{"formula": "NbW2Mo8", "sg": "C2/m", "case": "neutral Nb-on-W antisite, 33-atom cell", "xc": "r2SCAN meta-GGA", "density of states within about 0.4 eV of the Fermi level [states/eV per atom]": 0.504}
{"formula": "KCoCl3", "case": "(10-10) slab, thickness: approx. 12 Å, indexing: ordered cell, substitution: Rb for outermost K", "xc": "HSE06 hybrid DFT", "magnetic moment [μB/atom]": 0.60}
{"formula": "K2NaScF6(1 0 0) slab", "sg": "I4/m", "case": "11.9 Å thick film", "xc": "r2SCAN meta-GGA", "surface energy [J/m2]": 0.69}
{"formula": "Ir7Cu", "sg": "Fm-3m", "xc": "BLYP", "density of states within about 0.4 eV of the Fermi level [states/eV per atom]": 1.199}
{"formula": "Zn2C2P3N", "sg": "Cc", "xc": "BLYP", "remark": "doubtful: it includes the strain energy of another functional's geometry", "energy of mixing from ZnCN2 and ZnCP2 in the I-42d structure [meV/atom]": 19.54}
{"formula": "SrBiVO5", "sg": "P-1", "case": "neutral O vacancy (site 4 of 5), 32-atom cell, from the pure elements", "xc": "DFT (PBEsol)", "formation energy [eV]": 4.58}
{"formula": "Fe8MnSi15", "sg": "I4mm", "xc": "r2SCAN meta-GGA", "lattice constant a [Å]": 7.584, "lattice constant c [Å]": 10.33}
{"formula": "ordered PbSe0.75Te0.25(1 0 0) slab", "sg": "P2_1/m", "case": "10.1 Å thick film", "xc": "vdW-DF3-opt2", "remark": "doubtful: the cells may differ in a second way, such as a distortion that only some of them made, so their differences needn't come from the stated change", "calculated band gap [eV]": 0.98}
{"formula": "PdAu2Sn4", "sg": "C2/m", "xc": "MACE-MPA-0 (machine-learned potential)", "remark": "without LO-TO splitting", "highest zone-center phonon [cm-1]": 151}
{"formula": "Sc2Ag2C(11-20) slab", "sg": "R-3m", "case": "9.7 Å thick film", "xc": "r²SCAN+rVV10", "surface energy [J/m2]": 1.56}
{"formula": "BaAg2Al2", "sg": "P4/nmm", "case": "neutral Ag vacancy (4-fold site), 30-atom cell, from the pure elements", "xc": "DFT (PBEsol)", "formation energy [eV]": 0.57}
{"formula": "Ba2CaBiO6", "sg": "R-3", "case": "Cd substituting for Ca, 1 in 4", "xc": "r2SCAN meta-GGA", "lattice constant a [Å]": 6.130, "lattice constant c [Å]": 14.73, "mean distance from the doped site to its 6 nearest neighbours [Å]": 2.228, "change in volume per atom [%]": -1.110}
{"formula": "Ca2Ni", "sg": "Pnma", "case": "(010) surface, 3.9 Å film", "xc": "HSE06 hybrid DFT", "calculated band gap [eV]": 0.00}
{"formula": "Pd5AuAl6", "sg": "P2/m", "case": "neutral Au-on-Pd antisite (site 2 of 3), 24-atom cell, from the pure elements", "xc": "DFT (PBEsol)", "formation energy [eV]": 1.09}
{"formula": "Li4Sr3Ge2N6", "sg": "C2/m", "case": "substitutional C on the N site (C_N) (5-fold site), substituted fraction x = 1/18", "xc": "HSE06 hybrid DFT", "lattice constant a [Å]": 6.152, "lattice constant b [Å]": 9.995, "lattice constant c [Å]": 6.309, "mean distance from the doped site to its 2 nearest neighbours [Å]": 2.026, "change in volume per atom [%]": 0.720}
{"formula": "LiRuO3(0 0 1) slab", "sg": "Pnma", "case": "7.5 Å thick film", "xc": "r2SCAN meta-GGA", "mean distance to the nearest neighbour [Å]": 1.827, "distance between the film's outermost nuclei [Å]": 7.802, "shortest distance between two atoms [Å]": 1.676}